Simulation summary

The reaction O-[C3H9Si]* + RuCp2 → O-Ru(C5H5)* + [C3H9Si]C5H5 (RuCp2 = bis(cyclopentadienyl)ruthenium) at a full inhibitor layer of (dimethylamino)trimethylsilane (bound by SiMe3(NMe2) + H* → SiC3H9* + C2H7N; 0.7 per nm²) on methylated amorphous SiO₂ with 2.8 Si-CH₃/nm² and 1.4 OH/nm² (model of SiOCH) (simulation cell cross-section 1.45 nm²) was studied in rev-vdW-DF2//r²SCAN+rVV10 (remark: not checked against measurements; a higher saddle may lie on the way; from a constrained structure, not a true saddle; one patch of a glass that a learned potential made; the slab may have a lower form), where its energy of the transition state with respect to the separated reactants equals 2.97 eV and its Ea from the adsorbed state equals 3.52 eV.
The reaction O-H* + MoO2Cl2 → O-MoO2Cl* + HCl at a full inhibitor layer of tris(dimethylamino)(methyl)silane (bound by SiMe(NMe2)3 + H* → SiC5H15N2* + C2H7N; 1.8 per nm²) on amorphous Al₂O₃ with 7.2 OH per 100 Å² of surface (simulation cell cross-section 1.11 nm²) was studied in HSE06-D3(BJ)//r²SCAN+rVV10 (remark: not checked against measurements; one patch of a glass that a learned potential made; other bonds change too; the slab has a lower form), where its energy of the transition state with respect to the separated reactants equals -0.13 eV, its Ea from the adsorbed state equals 1.14 eV, its reaction energy from the separated reactants to the adsorbed products equals -0.53 eV and its E(separated products) − E(separated reactants) equals -0.30 eV.
Within optB88-vdW//r²SCAN+rVV10, the reaction N-H* + Ru(tmm)(CO)3 → N-Ru(CO)3(tmm·H)* (Ru(tmm)(CO)3 = tricarbonyl(trimethylenemethane)ruthenium) at a full inhibitor layer of butanoic acid (bound by nPrCOOH + NH2* → C4H7O2* + NH3; 4.3 per nm²) on amorphous Si₃N₄ film surface with NH₂ and NH site densities of 4.3 and 4.3 nm⁻², respectively (simulation cell cross-section 1.16 nm²) (remark: not checked against measurements; from a constrained structure, not a true saddle; its edge-sharing tetrahedra may be unusually reactive; one patch of a glass that a learned potential made; the slab has a lower form; the true top may be higher) is found to have an energy of the transition state with respect to the separated reactants of 1.77 eV, an Ea from the adsorbed state of 2.54 eV and an inhibitor-induced shift in transition-state energy (inhibited minus uninhibited surface, each at its best site) of 1.64 eV.
Within rev-vdW-DF2//r²SCAN+rVV10, the reaction WCl5 → WCl5* (between the inhibitors) at a full inhibitor layer of bis(dimethylamino)dimethylsilane (bound by SiMe2(NMe2)2 → SiC4H12N* + C2H6N*; 1.3 per nm²) on bare (110) face of tungsten (simulation cell cross-section 1.48 nm²) (remark: not checked against measurements; the top may be a constrained point on the way into the layer) is found to have an energy of the transition state with respect to the separated reactants of -0.85 eV.
Within optB88-vdW//r²SCAN+rVV10, the reaction Ru(tmm)(CO)3 → Ru(tmm)(CO)2* + CO* (Ru(tmm)(CO)3 = tricarbonyl(trimethylenemethane)ruthenium) at a full inhibitor layer of butanal (bound by butanal → C4H7O* + ½ H2; 5.6 per nm²), less one molecule per cell, on bare (100) face of TiN (simulation cell cross-section 1.78 nm²) (remark: not checked against measurements) is found to have an energy of the transition state with respect to the separated reactants of 1.82 eV, an Ea from the adsorbed state of 2.47 eV, an inhibitor-induced shift in transition-state energy (inhibited minus uninhibited surface, each at its best site) of 2.40 eV and a reaction energy from the separated reactants to the adsorbed products of 0.44 eV.
Within r²SCAN+rVV10, the reaction Ti(NMe2)4 → C8H23N4Ti* + H* (by C-H scission; Ti(NMe2)4 = tetrakis(dimethylamido)titanium) at a full inhibitor layer of acetic acid (bound by AcOH → C2H3O2* + ½ H2; 7.6 per nm²), less one molecule per cell, on bare (0001) face of ruthenium (simulation cell cross-section 1.57 nm²) (remark: not checked against measurements) is found to have an energy of the transition state with respect to the separated reactants of 0.61 eV, an Ea from the adsorbed state of 1.20 eV and an inhibitor-induced shift in transition-state energy (inhibited minus uninhibited surface, each at its best site) of 3.96 eV.
The reaction MoOCl4 → MoOCl3* + Cl* at a full inhibitor layer of butanal (bound by butanal → C4H7O* + ½ H2; 5.9 per nm²), less one molecule per cell, on bare (110) face of molybdenum (simulation cell cross-section 1.54 nm²) was studied in rev-vdW-DF2//r²SCAN+rVV10 (remark: not checked against measurements; from a constrained structure, not a true saddle; the top may be a constrained point on the way into the layer), where its energy of the transition state with respect to the separated reactants equals -0.78 eV.
Within r²SCAN+rVV10, the reaction Ru(tmm)(CO)3 → Ru(tmm)(CO)2* + CO (Ru(tmm)(CO)3 = tricarbonyl(trimethylenemethane)ruthenium) at a full inhibitor layer of aniline (bound by aniline + OH* → C6H6N* + H2O; 2.7 per nm²), less one molecule per cell, on amorphous TiO₂ with 4.1 OH per 100 Å² of surface (simulation cell cross-section 1.46 nm²) (remark: not checked against measurements; an unconfirmed saddle; one patch of a glass that a learned potential made) is found to have an energy of the transition state with respect to the separated reactants of 0.87 eV, an Ea from the adsorbed state of 1.65 eV and an inhibitor-induced shift in transition-state energy (inhibited minus uninhibited surface, each at its best site) of -0.11 eV.
The reaction [C6H6N]* + Hf(MeCp)2Me2 → Me* + [C6H6N]Hf(MeCp)2Me (Hf(MeCp)2Me2 = dimethylbis(methylcyclopentadienyl)hafnium) at a full inhibitor layer of aniline (bound by aniline + OH* → C6H6N* + H2O; 4.2 per nm²), less one molecule per cell, on amorphous HfO2 with 6.7 OH per nm² (1.19 nm² cell) was studied in optB88-vdW//r²SCAN+rVV10 (remark: not checked against measurements; from a constrained structure, not a true saddle; one patch of a glass that a learned potential made), where its energy of the transition state with respect to the separated reactants equals 0.71 eV and its Ea from the adsorbed state equals 1.76 eV.
Within optB88-vdW//r²SCAN+rVV10, the reaction HfCp(NMe2)3 → C11H22HfN3* + H* (by C-H scission; HfCp(NMe2)3 = (cyclopentadienyl)tris(dimethylamido)hafnium) at a full inhibitor layer of butanethiol (bound by BuSH → C4H9S* + ½ H2; 6.1 per nm²) on bare (111) face of copper (simulation cell cross-section 1.48 nm²) (remark: not checked against measurements; a surface atom is drawn up, over an unknown barrier; from a constrained structure, not a true saddle) is found to have an energy of the transition state with respect to the separated reactants of 3.43 eV, an Ea from the adsorbed state of 4.15 eV and an inhibitor-induced shift in transition-state energy (inhibited minus uninhibited surface, each at its best site) of 3.96 eV.
Within optB88-vdW//r²SCAN+rVV10, the reaction N-H* + butanal → N-(butanal·H)* on AlN(0001) with θ(NH₂) = 0.75 and θ(NH₃) = 0.25 per top-layer Al atom (simulation cell cross-section 1.00 nm²) (remark: r2SCAN+rVV10 missed its lab check on barriers; the polar slab has an unscreened field) is found to have an energy of the transition state with respect to the separated reactants of 0.15 eV.
Within PBE0-D3(BJ) on r²SCAN+rVV10 geometries, the reaction Si-H + H2O → Si-OH + H2 of one molecule with one Si-H bond in hydrogenated amorphous silicon carbonitride (SiCN:H) with 39% H (modelled as Si36N22C28H54) (mean over 3 typical bonds) (remark: barely checked against measurements; the glass is a bond-switching model; probably about 0.2 eV too low, to judge by coupled cluster on molecules) is found to have a saddle-point energy (isolated molecule + pristine glass taken as zero) of 1.55 eV and an energy barrier relative to the most stable pre-reaction complex at the bond of 2.01 eV.